Computed values

a collision-limit estimate on CCSD(T)//PBE0-D3(BJ) predicts that the gas-phase reaction WO(NMe2)4 → WO(NMe2)3 + NMe2 (remark: not checked against measurements) has a maximum possible log10 k∞ at 200 °C, k∞ in s⁻¹ of -4.8, a maximum possible log10 k∞ at 300 °C, k∞ in s⁻¹ of -0.4 and a maximum possible log10 k∞ at 400 °C, k∞ in s⁻¹ of 2.6.
a collision-limit estimate on PBE0-D3(BJ) predicts that the gas-phase reaction Zr(OH) → Zr + OH (remark: not checked against measurements; spin-orbit coupling is treated only roughly; a ground state's spin is unsure) has a maximum possible log10 k∞ at 200 °C, k∞ in s⁻¹ of -39.5, a maximum possible log10 k∞ at 300 °C, k∞ in s⁻¹ of -29.8 and a maximum possible log10 k∞ at 400 °C, k∞ in s⁻¹ of -23.1.
a collision-limit estimate on ωB97M-V//PBE0-D3(BJ) gives the gas-phase reaction SiF → Si + F (remark: not checked against measurements) a maximum possible log10 k∞ at 200 °C, k∞ in s⁻¹ of -50.1, a maximum possible log10 k∞ at 300 °C, k∞ in s⁻¹ of -38.7 and a maximum possible log10 k∞ at 400 °C, k∞ in s⁻¹ of -30.7.
a collision-limit estimate on ωB97M-V//PBE0-D3(BJ) gives the gas-phase reaction PCl → P + Cl (remark: not checked against measurements; unsure, as CCSD(T) disagrees) a maximum possible log10 k∞ at 200 °C, k∞ in s⁻¹ of -22.2, a maximum possible log10 k∞ at 300 °C, k∞ in s⁻¹ of -15.8 and a maximum possible log10 k∞ at 400 °C, k∞ in s⁻¹ of -11.2.
a collision-limit estimate on ωB97M-V//PBE0-D3(BJ) predicts that the gas-phase reaction Mg(acac)2(py) → Mg(acac)2 + pyridine (acac: acetylacetonato, py: pyridine) (remark: not checked against measurements) has a maximum possible log10 k∞ at 200 °C, k∞ in s⁻¹ of 11.3 and a maximum possible log10 k∞ at 300 °C, k∞ in s⁻¹ of 12.6.
a collision-limit estimate on ωB97M-V//PBE0-D3(BJ) gives the gas-phase reaction Fe(PF3)3 → Fe(PF3)2 + PF3 (remark: not checked against measurements) a maximum possible log10 k∞ at 200 °C, k∞ in s⁻¹ of 3.6, a maximum possible log10 k∞ at 300 °C, k∞ in s⁻¹ of 6.4 and a maximum possible log10 k∞ at 400 °C, k∞ in s⁻¹ of 8.3.
a collision-limit estimate on ωB97M(2)//PBE0-D3(BJ) predicts that the gas-phase reaction CHF3 → CHF2 + F (remark: not checked against measurements) has a maximum possible log10 k∞ at 200 °C, k∞ in s⁻¹ of -40.1, a maximum possible log10 k∞ at 300 °C, k∞ in s⁻¹ of -29.9 and a maximum possible log10 k∞ at 400 °C, k∞ in s⁻¹ of -22.8.
a collision-limit estimate on ωB97M-V//PBE0-D3(BJ) predicts that the gas-phase reaction Ca(OiPr)2 → Ca(OiPr) + OiPr (remark: not checked against measurements) has a maximum possible log10 k∞ at 200 °C, k∞ in s⁻¹ of -26.9, a maximum possible log10 k∞ at 300 °C, k∞ in s⁻¹ of -18.9 and a maximum possible log10 k∞ at 400 °C, k∞ in s⁻¹ of -13.4.
a collision-limit estimate on ωB97M-V//PBE0-D3(BJ) predicts that the gas-phase reaction Zr(allyl)Cl3 → ZrCl3 + allyl (remark: not checked against measurements) has a maximum possible log10 k∞ at 200 °C, k∞ in s⁻¹ of -10.4, a maximum possible log10 k∞ at 300 °C, k∞ in s⁻¹ of -5.4 and a maximum possible log10 k∞ at 400 °C, k∞ in s⁻¹ of -1.8.
a collision-limit estimate on PBE0-D3(BJ) gives the gas-phase reaction Zr(MeCp)(OtBu)3 → Zr(MeCp)(OtBu)2 + OtBu (remark: not checked against measurements) a maximum possible log10 k∞ at 200 °C, k∞ in s⁻¹ of -28.0, a maximum possible log10 k∞ at 300 °C, k∞ in s⁻¹ of -19.5 and a maximum possible log10 k∞ at 400 °C, k∞ in s⁻¹ of -13.6.
a collision-limit estimate on r2SCAN-D4//PBE0-D3(BJ) predicts that the gas-phase reaction GaF3(AsH3) → GaF3 + AsH3 (remark: not checked against measurements) has a maximum possible log10 k∞ at 200 °C, k∞ in s⁻¹ of 8.7, a maximum possible log10 k∞ at 300 °C, k∞ in s⁻¹ of 10.1 and a maximum possible log10 k∞ at 400 °C, k∞ in s⁻¹ of 11.1.
a collision-limit estimate on ωB97M(2)//PBE0-D3(BJ) gives the gas-phase reaction ZnMe(hmds) → ZnMe + hmds (hmds: bis(trimethylsilyl)amido) (remark: not checked against measurements) a maximum possible log10 k∞ at 200 °C, k∞ in s⁻¹ of -25.8, a maximum possible log10 k∞ at 300 °C, k∞ in s⁻¹ of -17.9 and a maximum possible log10 k∞ at 400 °C, k∞ in s⁻¹ of -12.4.
a collision-limit estimate on r2SCAN-D4//PBE0-D3(BJ) gives the gas-phase reaction GaBr3(thf) → GaBr3 + THF (thf: tetrahydrofuran) (remark: not checked against measurements) a maximum possible log10 k∞ at 200 °C, k∞ in s⁻¹ of 6.8, a maximum possible log10 k∞ at 300 °C, k∞ in s⁻¹ of 8.8 and a maximum possible log10 k∞ at 400 °C, k∞ in s⁻¹ of 10.2.
a collision-limit estimate on ωB97M(2)//PBE0-D3(BJ) gives the gas-phase reaction SbH2(tBu) → SbH2 + tBu (remark: not checked against measurements) a maximum possible log10 k∞ at 200 °C, k∞ in s⁻¹ of -4.5, a maximum possible log10 k∞ at 300 °C, k∞ in s⁻¹ of -0.4 and a maximum possible log10 k∞ at 400 °C, k∞ in s⁻¹ of 2.4.
a collision-limit estimate on ωB97M-V//PBE0-D3(BJ) gives the gas-phase reaction Zn(thd)2 → Zn(thd) + thd (thd: 2,2,6,6-tetramethyl-3,5-heptanedionato) (remark: not checked against measurements) a maximum possible log10 k∞ at 200 °C, k∞ in s⁻¹ of -24.8, a maximum possible log10 k∞ at 300 °C, k∞ in s⁻¹ of -16.6 and a maximum possible log10 k∞ at 400 °C, k∞ in s⁻¹ of -10.8.
a collision-limit estimate on ωB97M-V//PBE0-D3(BJ) predicts that the gas-phase reaction Zn(NMe2)(OiPr) → Zn(OiPr) + NMe2 (remark: not checked against measurements) has a maximum possible log10 k∞ at 200 °C, k∞ in s⁻¹ of -12.0, a maximum possible log10 k∞ at 300 °C, k∞ in s⁻¹ of -6.6 and a maximum possible log10 k∞ at 400 °C, k∞ in s⁻¹ of -2.8.
a collision-limit estimate on ωB97M(2)//PBE0-D3(BJ) predicts that the gas-phase reaction WO2(NEtMe)2 → WO2(NEtMe) + NEtMe (remark: not checked against measurements) has a maximum possible log10 k∞ at 200 °C, k∞ in s⁻¹ of -20.7, a maximum possible log10 k∞ at 300 °C, k∞ in s⁻¹ of -13.6 and a maximum possible log10 k∞ at 400 °C, k∞ in s⁻¹ of -8.5.
a collision-limit estimate on PBE0-D3(BJ) gives the gas-phase reaction Zr(NEt2)(OMe)3 → Zr(OMe)3 + NEt2 (remark: not checked against measurements) a maximum possible log10 k∞ at 200 °C, k∞ in s⁻¹ of -17.1, a maximum possible log10 k∞ at 300 °C, k∞ in s⁻¹ of -10.6 and a maximum possible log10 k∞ at 400 °C, k∞ in s⁻¹ of -6.0.
a collision-limit estimate on ωB97M-V//PBE0-D3(BJ) gives the gas-phase reaction AlMe2Cl → AlMe2 + Cl (remark: not checked against measurements) a maximum possible log10 k∞ at 200 °C, k∞ in s⁻¹ of -41.1, a maximum possible log10 k∞ at 300 °C, k∞ in s⁻¹ of -31.0 and a maximum possible log10 k∞ at 400 °C, k∞ in s⁻¹ of -24.0.
a collision-limit estimate on r2SCAN-D4//PBE0-D3(BJ) gives the gas-phase reaction ScCp2I → ScCp2 + I (remark: not checked against measurements) a maximum possible log10 k∞ at 200 °C, k∞ in s⁻¹ of -21.8, a maximum possible log10 k∞ at 300 °C, k∞ in s⁻¹ of -15.1 and a maximum possible log10 k∞ at 400 °C, k∞ in s⁻¹ of -10.4.
a collision-limit estimate on CCSD(T)//PBE0-D3(BJ) gives the gas-phase reaction Fe(CO)4(NMe3) → Fe(CO)4 + NMe3 (remark: not checked against measurements; a ground state's spin is unsure; a large T1 diagnostic) a maximum possible log10 k∞ at 200 °C, k∞ in s⁻¹ of 3.7, a maximum possible log10 k∞ at 300 °C, k∞ in s⁻¹ of 6.6 and a maximum possible log10 k∞ at 400 °C, k∞ in s⁻¹ of 8.7.
a collision-limit estimate on r2SCAN-D4//PBE0-D3(BJ) predicts that the gas-phase reaction LaCl3(NCMe) → LaCl3 + MeCN (NCMe: acetonitrile) (remark: not checked against measurements) has a maximum possible log10 k∞ at 200 °C, k∞ in s⁻¹ of 5.4, a maximum possible log10 k∞ at 300 °C, k∞ in s⁻¹ of 7.4 and a maximum possible log10 k∞ at 400 °C, k∞ in s⁻¹ of 8.8.
a collision-limit estimate on r2SCAN-D4//PBE0-D3(BJ) predicts that the gas-phase reaction Ag(hfac)(CNMe) → Ag(hfac) + CNMe (CNMe: methyl isocyanide, hfac: hexafluoroacetylacetonato) (remark: not checked against measurements) has a maximum possible log10 k∞ at 200 °C, k∞ in s⁻¹ of -1.7, a maximum possible log10 k∞ at 300 °C, k∞ in s⁻¹ of 1.6 and a maximum possible log10 k∞ at 400 °C, k∞ in s⁻¹ of 3.9.
a collision-limit estimate on r2SCAN-D4//PBE0-D3(BJ) gives the gas-phase reaction Y(NHMe)3 → Y(NHMe)2 + NHMe (remark: not checked against measurements) a maximum possible log10 k∞ at 200 °C, k∞ in s⁻¹ of -19.3, a maximum possible log10 k∞ at 300 °C, k∞ in s⁻¹ of -12.6 and a maximum possible log10 k∞ at 400 °C, k∞ in s⁻¹ of -7.9.